Computed values

a free-standing (100) film of 12 cation layers cut from tetragonal (P42/nmc) Hf0.5Zr0.5O2, indexed on a 3.6 × 3.6 × 5.2 Å cell, Hf and Zr in alternate planes, bare by r2SCAN+rVV10 (remark: not checked against measurements) -> average bond length d_avg of surface O coordinated to 3 metal atoms 2.15 angstrom, average q_Bader of surface O bound to 3 cations -1.32 e